Calculated properties

With HSE06+D3(BJ), we obtain for a neutral interstitial Li atom (Li_i) in LaHCl2 [P63/mmc, #194] (simulation box of 32 atoms) a calculated maximum bandgap in the neighbourhood of the Fermi energy of 5.413 eV and a calculated electronic gap between occupied and empty levels of 0.000 eV.